Calculated properties

PET-OMat-S (machine-learned potential) gives TiSi2C3 in P3m1 an elastic tensor component C44 of 39.60 GPa, a Poisson's ratio from the Hill-averaged bulk and shear moduli of 0.300, a longitudinal sound velocity v_l (polycrystalline) of 9.354 km s⁻¹, a polycrystalline shear wave velocity of 4.997 km s⁻¹ and a Debye temperature from elastic constants of 737.5 K.